DFT-r2SCAN run on MgPdAuZn (F-43m), (110) surface, 8.8 Å film finished: average nearest-neighbor distance ⟨dNN⟩ = 2.655 Å, slab thickness d between the centres of the outermost atoms = 6.958 Å, smallest interatomic separation = 2.589 Å
SevenNet-l3i5 (machine-learned potential) run on ordered Sn0.2Si0.8 (#15), P-for-Si substitution (site 2 of 4), sublattice concentration 1/24 finished: ΔE_sub = -0.1 eV
DFT-PBEsol run on AuBa2F2Te2 (#115), neutral missing F atom (site 2 of 2), 28-atom supercell finished: density of electronic states g(E) within roughly 0.4 eV on either side of the Fermi level = 0.406 states/eV per atom
HISS run on BrF2HgRb (#11) finished: computed VBM–CBM gap = 4.5 eV
BEEF-vdW run on Ir2Rh2Zn2AlIn (P-42m) finished: mixing enthalpy with respect to P-43m IrRhZnAl and P-43m IrRhZnIn = 25.95 meV per atom
DFT-r2SCAN run on ordered In0.5Ga0.5P (#156), (11-20)-oriented surface, film thickness 8.0 Å finished: ionization potential = 5.6 eV
HSEsol run on AuIr27Rh4 (#65) finished: density of electronic states g(E) within roughly 0.4 eV on either side of the Fermi level = 0.704 states/eV per atom
DFT-r2SCAN run on Ca2Ga6Zn (#12), (110)-oriented surface, film thickness 10.1 Å (remark: doubtful: the cells may differ in a second way, such as a distortion that only some of them made, so their differences needn't come from the stated change) finished: WF = 3.2 eV